{"formula": "Cs2K2Na4TeSe3", "sg": "Pm", "xc": "B1WC", "remark": "doubtful: it includes the strain energy of another functional's geometry", "enthalpy of mixing ΔH_mix from the P21/m end members CsKNa2Te2 and CsKNa2Se2 [meV/atom]": 10.69}